Computed values

## beta-Ga2O3 (space group C2/m), Mo on Ga's site, charge +2, spin 1/2, on the Ga site with 6 O at a mean 2.00 Å, about Cs symmetry, nucleus: Ga with 4 O at 1.81 to 1.89 Å, 3.37 Å from the atom with the most spin, mean of 2 alike
r2SCAN on HSE06 geometries results
⁶⁹Ga quadrupole coupling constant: 25.6 MHz
∫(ρ↑ − ρ↓) dV over the atom's Voronoi cell: 0.008 electrons

## six-coordinated surface site of ScF₃(100), ligand transfer F* + AlCl(CH3)2 → Cl* + AlF(CH3)2, which hands Cl to a top Sc atom (originally bonded to 6 F), 1.62 nm² surface cell
rev-vdW-DF2//r2SCAN+rVV10 results
remark: not checked against measurements
initial-state adsorption energy E_ads (negative values indicate binding): -1.93 eV
E_rxn, isolated reactants to isolated products: -0.11 eV
reaction energy from the separated reactants to the adsorbed products, before desorption: -2.27 eV
desorption energy of the product molecule: 2.16 eV

## hydroxylated wurtzite ZnO(0001), with 5.6 bridging OH per nm², N atom (bonded to H and 2 C, and to Zn of the surface; donating an H bond to O) of intact adsorbed HNMe2, coverage 0.92 per nm²
r2SCAN+rVV10 results
remark: the slab has an unscreened polarization field; a bond of the surface opens
length of the N–H bond: 1.04 Å
length of the N–C bond: 1.46 Å
nitrogen–zinc bond distance to the surface: 2.11 Å
length of the hydrogen bond donated to oxygen, measured between H and the acceptor: 1.74 Å
vertical distance above the highest heavy atom of the adsorbate-free surface: 0.8 Å

## wurtzite aluminium nitride, Si-vacancy pair (SiAl–VN), spin state with total moment 0 μB for defect charge -2 and 1 μB for defect charge -3
r2SCAN results
remark: one charge is never the lowest (negative U); such energies were too low in their lab check
optical ionization energy (vertical) for electron detrapping from charge -3: 1.39 eV
classical (Franck-Condon) emission energy for radiative hole capture at charge -3: 3.51 eV

## orthorhombic hafnium(IV) oxide (space group Pca2₁), Si-O pair (Si_Hf–Oᵢ), charge -1, spin 1/2, about C1 symmetry, nucleus: Hf with 8 O at 2.08 to 2.36 Å, 2.13 Å from the atom with the most spin
DD-PBE0 on HSE06 geometries results
remark: this charge is never the stable one; the electron may be partly the host's own; the isotropic part lacks core polarization
¹⁷⁷Hf isotropic hyperfine parameter a_iso: -18.2 MHz
¹⁷⁷Hf anisotropic hyperfine parameter b (A∥ = a + 2b): -0.60 MHz

## gas-phase oxidative addition of SiH₄ to RuH₂(PF₃)₃ to form RuH₃(SiH₃)(PF₃)₃
ωB97X-D3(BJ) results
Hirshfeld stockholder charge of the first reactant's ruthenium atom: 0.06 e
d(Si–H) of the reacting bond in the second reactant: 1.48 Å
second-reactant Mayer bond order for the Si–H bond that undergoes reaction: 0.96
Si Hirshfeld charge (reactant 2): 0.29 e

## single Ar atom on a freestanding 1H-WSe₂ monolayer with one Se vacancy in the top surface
transition-state theory on RPBE-D3(0) on r2SCAN+rVV10 geometries results
remark: not checked against measurements; bonds of the sheet break open; new bonds form within the sheet; rough, by a factor of ten or more; no tunnelling
log10 k (through-sheet barrier-crossing rate k in s⁻¹ per opening, from gas at 1 bar, 25 °C): -151.4
log10 k (through-sheet barrier-crossing rate k in s⁻¹ per opening, from gas at 1 bar, 400 °C): -63.7

## interstitial H in amorphous Al-Sn-Zn-O with an Al:Sn:Zn atomic ratio of 1:2:4, averaged over sites
HSE06 + transition-state theory with r2SCAN prefactors results
remark: a learned potential made the glass; not checked against measurements; in r2SCAN it would probably ionise first at some sites; leaves out hops that are too fast for the theory, which lowers the mean
log₁₀ Γ (Γ in s⁻¹), minimum-barrier H hop between metal sites, charge -1, T = 100 °C: 2.6
log₁₀ Γ (Γ in s⁻¹), minimum-barrier H hop between metal sites, charge -1, T = 250 °C: 5.6
log₁₀ Γ (Γ in s⁻¹), minimum-barrier H hop between metal sites, charge -1, T = 400 °C: 7.3

## Mo_Al defect near the amorphous Al₂O₃/1L MoS₂ interface, a-Al₂O₃ side, 2.3 Å from interface 1, site with 4 O nearest neighbors
HSE06+D3(BJ) results
remark: one site in one model
M_tot (spin) for charge state +3: 0.00 Bohr magnetons
closest-neighbor bond length of the Mo atom, to O, charge state +3: 1.736 Å
IAO partial charge on Mo (charge state +3): 1.97 e

## reaction TaHCp2(NH)* → TaCp2(NH)* + H* on N-terminated ε-TaN(10-11)
optB88-vdW//rev-vdW-DF2 results
remark: this method puts whole depositions too far uphill
energy change of the surface reaction, each species adsorbed on its own: -0.51 eV

## reaction H2O2* → 2 OH* on Ir(111) precovered with 1.9 (MeCp) per nm², surface cell area 1.61 nm²
optB88-vdW//rev-vdW-DF2 results
remark: the same calculation in rev-vdW-DF2 missed its lab check on clean surfaces' barriers; any barrier to entering the layer is left out; no saddle was found on the path
E_max(proposed path) − E(gas-phase reactant): -0.73 eV

## reaction CuH* + H* → Cu* + H2* on Al/Cu-terminated η2-CuAl(001) (axes b < c < a)
harmonic transition-state theory on optB88-vdW//rev-vdW-DF2 results
remark: the same calculation in rev-vdW-DF2 missed its lab check on barriers; the saddle is only one stage's, and another may be higher; a lower minimum lies just before the saddle; DFT didn't follow the whole path
lg(kf/s⁻¹) at 200 °C, site-normalised, unit coverages: 2.8
lg(kf/s⁻¹) at 300 °C, site-normalised, unit coverages: 4.6
lg(kf/s⁻¹) at 400 °C, site-normalised, unit coverages: 5.9

## hexagonal boron nitride, N-vacancy pair (NB–VB), at the measured lattice, charge -2, spin 1/2, about C1 symmetry, nucleus: N with 1 N at 1.42 Å and 2 B at 1.44 to 1.47 Å, 1.42 Å from the atom with the most spin
DD-PBE0 on HSE06 geometries results
¹⁴N isotropic hyperfine coupling constant: -1.66 MHz
¹⁴N dipolar HFCC A_dip (A∥ = A_iso + 2A_dip): 2.08 MHz
¹⁴N nuclear quadrupole coupling constant: 4.88 MHz
∫(ρ↑ − ρ↓) dV over the atom's Voronoi cell: 0.031 electrons

## solid Os(C9H12)(C6H10)(CO) (C9H12 has SMILES C1=CC2CC=CC(C1)C2, C6H10 has SMILES C=C(C)C(=C)C), P1̄ molecular solid, 2 f.u. in each primitive cell, hypothetical packing borrowed from the analogous ruthenium compound
rev-vdW-DF2 results
average length of the Os–C bonds: 2.193 Å
closest intermolecular C···H contact: 2.65 Å
closest intermolecular O···H contact: 2.54 Å
closest intermolecular H···H contact: 2.26 Å
closest intermolecular Os···O contact: 4.25 Å

## thermal ALD of CoAl on Al/Co-terminated CoAl(110) from Co(iPr-dad)2, then AlH(CH3)2, doses: 10 Pa for 2 s then 100 Pa for 10 s, with 5 s purges, iPr-dad: 1,4-diisopropyl-1,4-diazabutadiene
a mean-field microkinetic model on optB88-vdW//rev-vdW-DF2 (worse than guessing on published processes) results
remark: this model missed its lab check; the model has no sink for the precursor's carbon, so any that stays limits growth; no growth of CoAl, with solid C favoured; that may be false, as this functional puts deposition too far uphill
net per-cycle Al growth at 400 °C: 0.00 atoms/nm²

## fluorinated anatase TiO₂ (101) slab with 10.3 F atoms per square nanometre, reaction Ti* + 4 F* + 2 SiH4(g) → Ti vacancy + TiH2F2(g) + 2 SiH3F(g) at a top Ti atom (originally bonded to 4 O and 2 F), 1.16 nm² surface cell
r2SCAN+rVV10 results
remark: this method missed its lab check on which materials etch
overall reaction energy, normalized per atom removed: 5.62 eV

## interstitial boron at the coincidence interface joining the (110) face of tetragonal MoSi₂ to the nitrogen-terminated (0001) face of TaN in the WC structure, lowest-energy site, one solute atom per 0.71 nm², 4:9 surface unit cell match, twist angle 0.1°, TaN strain 2.8% and 2.5%
r2SCAN results
remark: an idealized interface, with no sites tried inside the TaN
closest B-N separation at the solute atom: 1.40 Å
net Bader charge of the B solute: 0.50 e
V_Voronoi of the B solute: 12.1 Å^3

## anatase cell of 16 TiO₂ units with 1 Be and 1 W occupying Ti positions, lowest-energy configuration found, zero stress, space group P1, axes of the ideal anatase cell with a ≤ b
PBEsol results
remark: not checked against measurements
a-axis length: 3.768 Å
unit cell parameter b: 3.798 Å
lattice parameter c: 9.496 Å
cell volume divided by the number of formula units: 33.96 Å^3
largest departure of a unit-cell angle from 90°: 0.7 °

## cyclo[CH2CH2CH2CH2CH2CH2] adsorbed on Si/Ti-terminated C54-TiSi2(131) (axes a < b < c)
RPBE//rev-vdW-DF2 results
remark: the same calculation in rev-vdW-DF2 missed its lab check
adsorption energy E_ads (negative = bound): 0.05 eV
E_f (vs. CH₄(g), H₂(g)): 4.76 eV

## hexagonal germanium(IV) oxide, N-Y pair (NO–YGe), most favourable atomic arrangement for each defect charge
r2SCAN results
remark: the pair may not be bound; not checked against measurements
lowest principal value of the force dipole tensor at defect charge q = -2, Fermi level at the top of the valence band (positive when it dilates the crystal): -1.9 eV
intermediate principal double-force moment of the defect (elastic dipole, positive = expansive), charge -2, Fermi level at the top of the valence band: 3.4 eV
P1 in the -2 charge state for EF = Ev (elastic dipole principal values ordered P1 ≥ P2 ≥ P3, positive for dilatation of the crystal): 7.2 eV

## tetragonal tantalum monophosphide (space group I4₁md), free-standing 0.57 nm thick (001) film, 4-atomic-layer slab, asymmetric termination, ordered O adsorption on the Ta-terminated top side at a coverage of 9 × 10¹⁴ atoms/cm²
r2SCAN results
DOS at EF per conductor atom: 0.284 states/(eV atom)

## reaction MoO2(acac)2(g) + 6 SiH4(g) → Mo(s) + 10/3 CH3CCH(g) + 6 SiO(g) + 37/3 H2(g), acac: acetylacetonate
ωB97M(2) with measured sublimation enthalpies results
remark: the same calculation in ωB97M-V missed its lab check
ΔH(298 K) of reaction: 11.94 eV

## boron at a Σ13 (510)[001] symmetrical tilt grain boundary in body-centered cubic tungsten, interstitial solute, 3.91×10¹⁴ atoms/cm²
LAK + Landauer transport results
remark: the same calculation in r2SCAN missed its lab check on pure metals' clean boundaries; may not be converged
segregation-induced change in GB specific resistance: 0.159 fΩ m²
area-normalized resistance: 1.02 fΩ m²
⟨R⟩, average electron reflection probability: 44.1 %
areal Landauer conductance: 0.4342 ×10¹⁵ S/m²

## H₂O* dissociation to OH* and H* on the Rh(111) surface with 1.9 preadsorbed EtCp ligands per nm², surface cell area 1.57 nm²
RPBE//rev-vdW-DF2 results
remark: it binds differently on the clean surface; the clean surface's cell may differ in width
ΔETS relative to the clean surface (gas-phase reference for both): 0.01 eV

## C (space group Fd-3m), Ag on C's site, net spin 2 μB at charge +1 and 3 μB at charge 0
DD-r2SCAN results
remark: the spin is unsure
ΔQ (+1/0): 1.03 amu^½ Å
largest atomic displacement between the +1 and 0 charge states: 0.08 Å

## elementary step SiH₂Cl₂* → SiH₂Cl* + Cl* on the Cl-precovered (8.7 per nm²) Si-terminated NiSi₂(111) surface, surface cell area 1.15 nm²
optB88-vdW//rev-vdW-DF2 results
remark: not checked against measurements; the surface itself rearranges; the layer rearranges into a higher form than its reference, and a lower one may exist
energy change of the surface reaction, each species adsorbed on its own: 1.73 eV

## α-quartz silicon(IV) oxide (space group P3₂21), S-O pair (S_O–Oᵢ), most favourable atomic arrangement for each defect charge
r2SCAN results
remark: not checked against measurements
ε(+/0) − Ev: 1.58 eV
pressure coefficient of the energy separation from the VBM up to the (+1/0) level: 31 meV/GPa
∂(E_CBM − ε(+1/0))/∂P: 62 meV/GPa

## initially bare Ag(111), after adsorbing 3.5 S per nm², 0.86 nm² cell
r2SCAN+rVV10 results
number of cleaved back bonds in the supercell: 0

## cubic ordered In₀.₂₅Al₀.₇₅As (space group P4̄3m), In-site Co (CoIn), ordered alloy, at the chemical-potential limit that minimizes the defect formation energy, μ_Co = -0.17 eV and μ_In = -0.44 eV referenced to the elements
r2SCAN with HSE06 band edges results
remark: not converged with the cell's size; not checked against measurements
formation energy in the 0 charge state with the Fermi level at the valence band maximum: 1.76 eV

## HgI₂ sublimation, layer structure, SG P42/nmc, 2 f.u./primitive cell
rev-vdW-DF2 results
remark: this method missed its lab check on differences between like compounds; the volume may be wrong, to judge by measurements; this functional's sublimation energies depend on the pseudopotentials
sublimation energy excluding zero-point and thermal contributions: 89.5 kJ/mol
Δ_subH at 298 K: 85.8 kJ/mol

## α-aluminum(III) oxide (space group R3̄c), C-C pair (CAl–CO), charge 0, spin 1/2, about C1 symmetry, nucleus: C with 1 C at 1.34 Å and 2 O at 1.36 to 1.37 Å, part of the defect, 1.34 Å from the atom with the most spin
PBEsol on HSE06 geometries results
carbon-13 contact hyperfine coupling: -32.2 MHz
dipolar ¹³C hyperfine coupling constant T (A∥ = a_iso + 2T): -4.24 MHz
∫(ρ↑ − ρ↓) dV over the atom's Voronoi cell: 0.008 electrons

## ferroelectric orthorhombic (Pca2_1) Hf₀.₅Zr₀.₅O₂(111) sandwiched between short-circuited Pt(111) electrodes, 6 cation planes thick, ordered alloy, fcc Pt strained to fit the film, abrupt single-domain model, polarization counted from cubic fluorite, with 1 O added for each outermost cation at its top interface, polarized toward the top interface, at the interface that the polarization points toward
r2SCAN+rVV10 results
remark: not checked against measurements; an electrode reconstructed
d(outermost film cations–first electrode plane): 3.48 Å
buckling of the interfacial electrode plane: 1.22 Å
areal charge density σ of the nearer electrode half from Bader analysis: 5.66 e/nm²
mean Bader charge on the outermost oxygen atoms of the film: -1.08 e
greatest out-of-plane protrusion of the film's O atoms past its interfacial cation layer: 2.34 Å